Simulation summary

Q: What does r2SCAN give for NdAuGe (P63mc)?
A: The mean Bader atomic volume of neodymium is 19.9 Å3, the mean Bader atomic volume of gold is 26.1 Å3 and the mean Bader atomic volume of germanium is 22.1 Å3.

Task: estimate the r²SCAN+U result for Pb₂ZnCoO₆ (R3, rhombohedral).
Answer: mean Bader atomic volume of lead 14.4 Å3, mean Bader atomic volume of zinc 9.2 Å3, mean Bader atomic volume of cobalt 9.3 Å3 and mean Bader atomic volume of oxygen 12.5 Å3

Q: What does r2SCAN give for HoOCl (P4/nmm)?
A: The mean Bader atomic volume of holmium is 13.6 Å3, the mean Bader atomic volume of oxygen is 11.6 Å3 and the mean Bader atomic volume of chlorine is 24.3 Å3.

Task: estimate the r2SCAN result for ZnIn5Ga (C2/c).
Answer: mean Bader atomic volume of zinc 19.0 Å3, mean Bader atomic volume of indium 25.5 Å3 and mean Bader atomic volume of gallium 21.6 Å3

Q: What does r2SCAN give for VFe₃As₄ (Pm, monoclinic)?
A: The mean Bader atomic volume of vanadium is 10.1 Å3, the mean Bader atomic volume of iron is 11.0 Å3 and the mean Bader atomic volume of arsenic is 18.6 Å3.

Q: What does r2SCAN give for Ta₄AlC₃ MAX phase?
A: The mean Bader atomic volume of tantalum is 12.9 Å3, the mean Bader atomic volume of aluminum is 17.2 Å3 and the mean Bader atomic volume of carbon is 11.2 Å3.

Q: What does r²SCAN+U give for MnZrNbO₆ (P4₂nm, tetragonal)?
A: The mean Bader atomic volume of manganese is 7.8 Å3, the mean Bader atomic volume of zirconium is 10.1 Å3, the mean Bader atomic volume of niobium is 9.0 Å3 and the mean Bader atomic volume of oxygen is 13.2 Å3.

Task: estimate the r2SCAN result for Pd₈AuAl₂ (C2/m, monoclinic).
Answer: mean Bader atomic volume of palladium 16.8 Å3, mean Bader atomic volume of gold 17.8 Å3 and mean Bader atomic volume of aluminum 5.9 Å3